bare TiN(100) slab, reaction SiH3(NSi2H6) → SiH2(NSi2H6)* + H*, in-plane cell area 1.16 nm², pressure of the gas 10 Pa; transition-state theory on optB88-vdW//r2SCAN+rVV10 (remark: r2SCAN+rVV10 missed its lab check on sticking probabilities; with estimated vibrations); Arrhenius activation energy of the reaction from the adsorbed state (250 °C): 0.94 eV; log10 of the rate constant of the reaction from the adsorbed state in s⁻¹ (250 °C): 4.6; log10 of the reverse rate constant in s⁻¹ (250 °C): 9.3; log10 of the reaction probability per collision (250 °C): -1.3
NH2/NH-terminated amorphous Si3N4 (4.3 NH2/nm², 4.3 NH/nm²), reaction N-H* + MoCl5 → N-MoCl4* + HCl at a full inhibitor layer of 1,2,4-triazole (bound by triazole + NH2* → C2H2N3* + NH3; 3.4 per nm²), less one molecule per cell,, in-plane cell area 1.16 nm², pressure of the gas 10 Pa; transition-state theory on optB88-vdW//r2SCAN+rVV10 (remark: not checked against measurements; an unconfirmed saddle; its edge-sharing tetrahedra may be unusually reactive; one patch of a glass that a learned potential made; the slab has a lower form; with estimated vibrations); Arrhenius activation energy of the reaction from the adsorbed state (400 °C): 1.48 eV; log10 of the rate constant of the reaction from the adsorbed state in s⁻¹ (400 °C): 2.2; log10 of the reverse rate constant in s⁻¹ (400 °C): 10.9; log10 of the reaction probability per collision (400 °C): -3.8
a-Ta2O5 slab with 4.7 surface OH per nm², reaction O-[C3H9Si]* + MoO2Cl2 → O-MoOCl2(O[C3H9Si])* at a full inhibitor layer of (dimethylamino)trimethylsilane (bound by SiMe3(NMe2) + H* → SiC3H9* + C2H7N; 3.9 per nm²), in-plane cell area 1.27 nm², pressure of the gas 10 Pa; transition-state theory on HSE06-D3(BJ)//r2SCAN+rVV10 (remark: not checked against measurements; one patch of a glass that a learned potential made; the slab has a lower form; with estimated vibrations); Arrhenius activation energy of the reaction from the adsorbed state (400 °C): 2.26 eV; log10 of the rate constant of the reaction from the adsorbed state in s⁻¹ (400 °C): -6.1; log10 of the reverse rate constant in s⁻¹ (400 °C): 1.5; log10 of the forward rate per site in s⁻¹, ignoring the reverse reaction (400 °C): -15.3
amorphous SiO2 with 4.1 OH per nm², reaction C5H9O2* + H2O → tBuCOOH + OH* at a full inhibitor layer of pivalic acid (bound by tBuCOOH + OH* → C5H9O2* + H2O; 2.8 per nm²), 1.45 nm² cell, gas at 10 Pa; transition-state theory on r2SCAN+rVV10 (remark: this method missed its lab check on layers' densities and losses; a higher saddle may lie on the way; one patch of a glass that a learned potential made; the slab has a lower form); Arrhenius activation energy of the reaction from the adsorbed state (250 °C): 0.70 eV; log10 of the prefactor of the reaction from the adsorbed state in s⁻¹ (250 °C): 10.5; log10 of the rate constant of the reaction from the adsorbed state in s⁻¹ (250 °C): 3.7; log10 of the reverse rate constant in s⁻¹ (250 °C): 5.1; log10 of the reaction probability per collision (250 °C): -7.0
clean Ru(0001), reaction Hf(NMe2)4 → C8H23HfN4* + H* (by C-H scission; Hf(NMe2)4 = tetrakis(dimethylamido)hafnium) at a full inhibitor layer of hexafluoroacetylacetone (enol) (bound by Hhfac → C5HO2F6* + ½ H2; 2.5 per nm²), less one molecule per cell,, in-plane cell area 1.57 nm², pressure of the gas 10 Pa; transition-state theory on rev-vdW-DF2//r2SCAN+rVV10 (remark: not checked against measurements; with estimated vibrations); Arrhenius activation energy of the reaction from the adsorbed state (250 °C): 0.17 eV; log10 of the rate constant of the reaction from the adsorbed state in s⁻¹ (250 °C): 11.4; log10 of the reverse rate constant in s⁻¹ (250 °C): 8.1; log10 of the reaction probability per collision (250 °C): 0.0
a-Al2O3 slab with 7.2 surface OH per nm², reaction O-H* + MoCp2H2 → O-MoH2(C5H5)* + CpH (MoCp2H2 = bis(cyclopentadienyl)dihydridomolybdenum) at a full inhibitor layer of bis(dimethylamino)dimethylsilane (bound by SiMe2(NMe2)2 + H* → SiC4H12N* + C2H7N; 1.8 per nm²), in-plane cell area 1.11 nm², pressure of the gas 10 Pa; transition-state theory on rev-vdW-DF2//r2SCAN+rVV10 (remark: not checked against measurements; one patch of a glass that a learned potential made; the slab has a lower form; with estimated vibrations); Arrhenius activation energy of the reaction from the adsorbed state (250 °C): 2.51 eV; log10 of the rate constant of the reaction from the adsorbed state in s⁻¹ (250 °C): -11.9; log10 of the reverse rate constant in s⁻¹ (250 °C): 5.8; log10 of the reaction probability per collision (250 °C): -24.8
amorphous HfO2 with 6.7 OH per nm², reaction [C2H5O]* + HfCl4 → Cl* + [C2H5O]HfCl3 at a full inhibitor layer of ethanol (bound by EtOH + OH* → C2H5O* + H2O; 5.9 per nm²), 1.19 nm² cell, gas at 10 Pa; transition-state theory on HSE06-D3(BJ)//r2SCAN+rVV10 (remark: not checked against measurements; from a constrained structure, not a true saddle; one patch of a glass that a learned potential made; the top may be a constrained point on the way into the layer; with estimated vibrations); Arrhenius activation energy of the reaction from the adsorbed state (250 °C): 0.50 eV; log10 of the rate constant of the reaction from the adsorbed state in s⁻¹ (250 °C): 7.2; log10 of the reaction probability per collision (250 °C): -3.2
hydroxylated monoclinic ZrO2(-111) facet bearing 4.5 bridging OH groups per square nanometer, reaction Ru(tmm)(CO)3 → Ru(tmm)(CO)2* + CO (Ru(tmm)(CO)3 = tricarbonyl(trimethylenemethane)ruthenium) at a full inhibitor layer of bis(dimethylamino)dimethylsilane (bound by SiMe2(NMe2)2 + H* → SiC4H12N* + C2H7N; 2.3 per nm²), less one molecule per cell,, in-plane cell area 1.33 nm², pressure of the gas 10 Pa; transition-state theory on optB88-vdW//r2SCAN+rVV10 (remark: not checked against measurements; an unconfirmed saddle; with estimated vibrations); Arrhenius activation energy of the reaction from the adsorbed state (250 °C): 1.52 eV; log10 of the rate constant of the reaction from the adsorbed state in s⁻¹ (250 °C): -1.5; log10 of the reverse rate constant in s⁻¹ (250 °C): 9.3; log10 of the reaction probability per collision (250 °C): -8.3
clean W(110), reaction Hf(NMe2)4 → C8H23HfN4* + H* (by C-H scission; Hf(NMe2)4 = tetrakis(dimethylamido)hafnium) at a full inhibitor layer of C6H6 (bound by C6H6 → C6H5* + ½ H2; 2.7 per nm²), less one molecule per cell,, in-plane cell area 1.48 nm², pressure of the gas 10 Pa; transition-state theory on rev-vdW-DF2//r2SCAN+rVV10 (remark: not checked against measurements; with estimated vibrations); Arrhenius activation energy of the reaction from the adsorbed state (250 °C): 0.51 eV; log10 of the rate constant of the reaction from the adsorbed state in s⁻¹ (250 °C): 8.2; log10 of the reverse rate constant in s⁻¹ (250 °C): 1.0; log10 of the reaction probability per collision (250 °C): -6.0
clean Cu(111), reaction Hf(NMe2)4 → C8H23HfN4* + H* (by C-H scission; Hf(NMe2)4 = tetrakis(dimethylamido)hafnium) at a full inhibitor layer of 3-hexyne (bound by hexyne → C6H9* + ½ H2; 2.7 per nm²), less one molecule per cell,, in-plane cell area 1.48 nm², pressure of the gas 10 Pa; transition-state theory on optB88-vdW//r2SCAN+rVV10 (remark: not checked against measurements; an unconfirmed saddle; the inhibitors move aside, over an unknown barrier; with estimated vibrations); Arrhenius activation energy of the reaction from the adsorbed state (250 °C): 1.08 eV; log10 of the rate constant of the reaction from the adsorbed state in s⁻¹ (250 °C): -0.5; log10 of the reverse rate constant in s⁻¹ (250 °C): 11.5; log10 of the reaction probability per collision (250 °C): -10.3
Cu2O(100) with 5.6 bridging OH per nm² (a model of copper's native oxide), reaction O-H* + Ru(EtCp)(dmpd) → O-Ru(EtCp)* + Hdmpd (Ru(EtCp)(dmpd) = (2,4-dimethylpentadienyl)(ethylcyclopentadienyl)ruthenium), 1.43 nm² cell, gas at 10 Pa; transition-state theory on rev-vdW-DF2//r2SCAN+rVV10 (remark: this method missed its lab check on sticking probabilities; crowded by its periodic images; the saddle may be that of another motion); Arrhenius activation energy of the reaction from the adsorbed state (250 °C): 1.21 eV; log10 of the rate constant of the reaction from the adsorbed state in s⁻¹ (250 °C): 0.5
bare Mo(110), reaction Ru(EtCp)2 → C14H17Ru* + H* (by C-H scission; Ru(EtCp)2 = bis(ethylcyclopentadienyl)ruthenium) at a full inhibitor layer of pyridine (bound by pyridine → C5H4N* + ½ H2; 4.6 per nm²), 1.54 nm² cell, gas at 10 Pa; transition-state theory on r2SCAN+rVV10 (remark: not checked against measurements; the inhibitors move aside, over an unknown barrier; with estimated vibrations); Arrhenius activation energy of the reaction from the adsorbed state (250 °C): 1.67 eV; log10 of the prefactor of the reaction from the adsorbed state in s⁻¹ (250 °C): 12.9; log10 of the rate constant of the reaction from the adsorbed state in s⁻¹ (250 °C): -3.2; log10 of the reverse rate constant in s⁻¹ (250 °C): 8.0; log10 of the reaction probability per collision (250 °C): -15.0